Calculated properties

Task: estimate the HSE result for Au_i in monoclinic hafnium dioxide (overall spin moment 1 μB when the defect charge is 0, 0 μB when it is -1) (remark: one charge is never the lowest (negative U); such energies were too low in their lab check).
Answer: vertical optical emission energy, conduction band to defect, charge 0 before capture 0.95 eV and vertical photoionization energy for electron emission from charge state -1 3.76 eV

Task: estimate the r2SCAN with HSE06 band edges + a polaron self-interaction correction result for Al_Zr in HZO (space group P-1) (ordered alloy, under the most favorable growth conditions for the defect, Δμ_Al = -6.62 eV and Δμ_Zr = -9.04 eV relative to the elemental phases) (remark: not checked against measurements).
Answer: defect formation energy of the 0 charge state for E_F at the valence band edge 2.67 eV

Task: estimate the PBEsol ΔSCF on r2SCAN+rVV10 geometries result for a surface Ge atom (bonded to H and 2 Ge, and to Hf of the adsorbate; 0.2 Å above the adsorbate-free surface's top heavy atom) beside reacted Hf(OMe)4 (inserted into a surface Ge-Si bond) on Si0.5Ge0.5(100)-(2×1):H with one H per dimer atom (adsorption density 0.82 nm⁻²) (remark: its lab check passed, but had no case like this; one random arrangement of the alloy; a 3p hole stands in for the 3d one; other products may be lower).
Answer: binding energy E_b of the germanium 3d5/2 level with respect to the vacuum level of the surface without adsorbates (calibrated to one measured line) 33.31 eV and ΔE_B(Ge 3d5/2) relative to the substrate line -0.37 eV

Task: estimate the PBEsol (partly with r2SCAN force constants) + T-matrix and Boltzmann transport result for Sc_Ga in gallium(III) nitride (charge state 0, defect concentration 1×10²⁰ cm⁻³, orientational average) (remark: the same calculation in r2SCAN missed its lab check; from a small supercell, whose images affect the defect strongly).
Answer: κ_L (300 K, boundary MFP 20 nm) 19.0 W/(m·K), κ_L (300 K, boundary MFP 100 nm) 49.0 W/(m·K) and κ_L (300 K, boundary MFP 1000 nm) 101 W/(m·K)